Compound; Symmetry; System; Functional; Remark; Result
TaNi2Al; Fm-3m; -; v2-sregTM; -; "density of states within about 0.2 eV of the Fermi level 0.571 states/eV per atom; mean Fermi velocity 3.655 10⁵ m/s"
hexagonal Al5PdY3; No. 189; -; HISS+SOC; -; density of states within about 0.2 eV of the Fermi level 0.231 states/eV per atom
LaHfNi2Ge2; P-3m1; on the lattice of LaTiNi2Ge2; LDA; -; density of states within about 0.2 eV of the Fermi level 0.539 states/eV per atom
tetragonal BCHfZr; No. 123; -; OFR2; -; "density of states within about 0.2 eV of the Fermi level 0.356 states/eV per atom; mean Fermi velocity 6.791 10⁵ m/s"
tetragonal AuMg3Pt2; No. 123; -1.5% biaxial strain in the (110) plane; r2SCAN; -; "density of states within about 0.2 eV of the Fermi level 0.227 states/eV per atom; energy relative to the unstrained cell 4.385 meV/atom; mean in-plane stress, positive in tension -3.106 GPa"
trigonal MoNbSe2Te2; No. 156; -; optB88-vdW+SOC; -; "density of states within about 0.2 eV of the Fermi level 0.558 states/eV per atom; largest spin moment on one atom 0.036 μB"
ZnFeSb; P4/nmm; -; PBEsol; doubtful: two programs disagree under PBEsol; density of states within about 0.2 eV of the Fermi level 0.742 states/eV per atom
WRuAl2; Ama2; on the lattice of WRuIr2; HSE03+SOC; doubtful; density of states within about 0.2 eV of the Fermi level 0.414 states/eV per atom
hexagonal Pt2Te; No. 194; -; HSE06; -; density of states within about 0.2 eV of the Fermi level 0.398 states/eV per atom
D019 MoRh3; -; -; LDA; -; density of states within about 0.2 eV of the Fermi level 0.817 states/eV per atom
hexagonal Sc3Sn; No. 194; -; r2SCAN; -; density of states within about 0.2 eV of the Fermi level 1.650 states/eV per atom
tetragonal Ga4LaSr; No. 119; on the lattice of SrLaSi4; r2SCAN+D3(BJ); -; density of states within about 0.2 eV of the Fermi level 0.683 states/eV per atom
tetragonal SnV; No. 139; -; PBEsol; -; "density of states within about 0.2 eV of the Fermi level 0.740 states/eV per atom; mean Fermi velocity 3.098 10⁵ m/s; Drude plasma energy (mean over directions) 3.519 eV; Drude plasma energy (in the basal plane) 4.171 eV; Drude plasma energy (along c) 1.540 eV; resistivity times mean free path, ρλ (mean over directions) 14.34 10⁻¹⁶ Ω m²"
TiP-type AsZr; -; at 10 GPa; LDA; -; density of states within about 0.2 eV of the Fermi level 0.265 states/eV per atom
Ti2PdAl3; R-3m; on the lattice of Zr2PdAl3; PBEsol; -; "density of states within about 0.2 eV of the Fermi level 0.848 states/eV per atom; spin polarisation near the Fermi level -7.16 %; largest spin moment on one atom 0.766 μB"
hexagonal C2GePTi4; No. 187; -; HISS; doubtful: the average over energy may be far from the value at the Fermi level itself, and can even change the other way; density of states within about 0.2 eV of the Fermi level 0.293 states/eV per atom
Au6LiAg; Cmmm; +1.5% uniaxial strain along [010]; r2SCAN+SOC; -; "density of states within about 0.2 eV of the Fermi level 0.254 states/eV per atom; energy relative to the unstrained cell 0.738 meV/atom; uniaxial stress, positive in tension 0.950 GPa"
VCo3Ga2; P4/mmm; -; PBEsol; -; "density of states within about 0.2 eV of the Fermi level 0.737 states/eV per atom; shear modulus (Hill average) 96.48 GPa; Young's modulus (Hill average) 251.9 GPa; elastic constant C11 329.7 GPa; elastic constant C12 139.7 GPa; elastic constant C13 180.2 GPa"
LaPtZnAl2; I4mm; on the lattice of SrPtZnAl2; r2SCAN+D3(BJ)-ATM; -; density of states within about 0.2 eV of the Fermi level 0.530 states/eV per atom
cubic Ba4Cu; No. 221; on the lattice of Ba4Pt; WC; -; density of states within about 0.2 eV of the Fermi level 1.206 states/eV per atom
tetragonal MgOSc2Zr; No. 123; -; MS2; -; density of states within about 0.2 eV of the Fermi level 0.619 states/eV per atom
hexagonal Al3Ga2PtSc3; No. 189; -; N12; -; density of states within about 0.2 eV of the Fermi level 0.271 states/eV per atom
hexagonal close-packed Ru; -; -; HSE06; -; "density of states within about 0.2 eV of the Fermi level 0.623 states/eV per atom; mean Fermi velocity 8.241 10⁵ m/s"
orthorhombic GeMoSi; No. 22; on the lattice of TiGeSi; LAK; -; density of states within about 0.2 eV of the Fermi level 0.131 states/eV per atom